PBE0 run on ordered In0.25Al0.75Sb in #25 finished: theoretical direct gap Eg,dir = 2.330 eV
MACE-MPA-0 (machine-learned potential) run on BaSrCa2O2Te2 in #156 (remark: without LO-TO splitting) finished: top zone-centre optical mode = 553 cm-1
PBEsol run on ordered Ge0.5Si0.5O2 in #65 finished: theoretical electronic band gap = 3.04 eV
SevenNet-l3i5 (machine-learned potential) run on BaAg2Ga in #166 finished: Voigt–Reuss–Hill shear modulus = 12.97 GPa, polycrystalline Young's modulus (Hill) = 35.59 GPa, elastic stiffness constant C11 = 74.91 GPa, elastic stiffness constant C12 = 43.57 GPa, elastic stiffness constant C13 = 30.24 GPa, elastic stiffness constant C33 = 64.48 GPa